DFT results

Calculations on ScInTe3 in Cmc21 with M08-HX yield a calculated direct band gap of 3.638 eV.
Calculations on the Ir-Co-Al compound Ir2CoAl2 in I4/mmm with r2SCAN meta-GGA yield a calculated E_gap of 0.00 eV.
With DFT (PBEsol), we obtain for the Ru-Rh-Al compound Ru2RhAl in P4/mmm a Debye temperature Θ_D from the average sound velocity of 418.7 K.
Calculations on barium gallium oxide (Ba3Ga2O6) in I4/mmm with HSE06 hybrid DFT yield a calculated E_gap of 2.40 eV.
Calculations on VMo2O8 in P-3m1 with MACE-MPA-0 (machine-learned potential) (remark: doubtful: it relaxed to a cell whose proportions differ from the given one's by over 8%) yield a volume of 18.0 Å3/atom.
Calculations on discandium carbide in P-3m1 ((0001) biaxial strain, ε = -2.25%) with DFT (PBEsol) yield a density of states within about 0.2 eV of the Fermi energy of 0.828 states/eV per atom, an avg. Fermi velocity v_F of 2.213 10⁵ m/s, a ΔE vs. the undeformed cell of 15.06 meV/atom and a direction-averaged in-plane stress σ_ip (positive for tension) of -6.084 GPa.
With r²SCAN+D3(BJ)+SOC, we obtain for the Au-Pd-Cu-Sn compound AuPd2CuSn2 in P3m1 (uniaxially strained by +0.5% along [1-100]) a volume of 16.6 Å3/atom.
With B3PW91, we obtain for Ga2B4As3Sb3 in P3m1 a calculated E_gap of 1.28 eV.